Simulation summary

r2SCAN gives the GSF configuration at 50% of the 1/6[11-2] slip vector on (111) in a chemically disordered fcc Cu₀.₉₁₇Ni₀.₀₈₃ alloy (solute atoms not allowed to segregate) (remark: rough) an out-of-plane expansion at the fault of 0.06 Å.

HSE06 predicts that polar orthorhombic (Pca21) ZrO2 with Sb on 12.5% of the cation sites and compensating vacancies on 3.12% of the O sites (stress-free, one quasi-random Zr28Sb4O62 cell, single domain, axis 1 the long one and 3 along the polarization as counted from fluorite) (remark: not checked against measurements) has a piezoelectric stress constant e31 of -2.06 C/m², a piezoelectric stress constant e32 of -3.31 C/m², a piezoelectric stress constant e15 of -0.38 C/m² and a piezoelectric stress constant e24 of 0.31 C/m².

DD-r²SCAN gives a F_O-V_Zn pair in zincite (zinc oxide) (ground-state configuration in each charge state) (remark: not checked against measurements) a minimum principal component of the elastic dipole tensor for q = 0 (positive = expansive) of 3.9 eV, a P_2 (q = 0), elastic dipole tensor eigenvalue with P_1 ≤ P_2 ≤ P_3 (positive for expansion) of 4.3 eV and a largest eigenvalue of the defect force-dipole tensor at charge 0 (positive when the defect expands the lattice) of 5.9 eV.

PBEsol ΔSCF on r²SCAN+rVV10 geometries predicts that an O atom (in C10H14CuO4; bonded to C, and to Mo of the surface) of the adsorbed product of the step Cu(acac)2 → Cu(acac)* + acac* on bare Mo(110) (coverage 0.89 per nm²) (remark: its lab check passed, but had no case like this; the product may have lower forms) has an O 1s binding energy (referenced to the Fermi level, calibrated to one measured line) of 530.97 eV.